DFT results

| crystal | space group | system | method | remark | specific surface energy [J/m2] |
|---|---|---|---|---|---|
| GaAl3O6 | Cm | (010) surface | DFT (r2SCAN) | - | 2.1 |
| barium silicide | P6/mmm, no. 191 | (11-20) face | DFT-PBE | - | 0.3 |
| tungsten molybdenum boride (WMoB6) | R3m, no. 160 | (10-14) face | DFT (r2SCAN) | - | 3.3 |
| BaLu2Rh6 intermetallic | P-3m1, no. 164 | (0001) face | DFT-PBE | - | 0.5 |
| Be4P6N12S | I-43m, no. 217 | (211) face | DFT (r2SCAN) | may be polar | 2.1 |
| alpha-molybdenum digermanide | - | (101) face | DFT (r2SCAN) | - | 1.8 |
| L12 AlZr3 | - | (211) face | DFT-PBE | - | 1.8 |
| CuYOSe | P4/nmm, no. 129 | (102) face | r2SCAN+rVV10 | - | 0.9 |
| CsPd3Bi2 intermetallic | P-3m1, no. 164 | (0001) face, another cut of the same face | r2SCAN+rVV10 | - | 0.5 |
| AlGeSe | P-3m1 | (0001) surface | r2SCAN+D4 | - | 0.1 |
| HfMoGe | Pnma | (001) surface | DFT (r2SCAN) | - | 2.3 |
| strontium beryllium sulfide (SrBeS2) | I-42d, no. 122 | (110) face | DFT (r2SCAN) | - | 0.3 |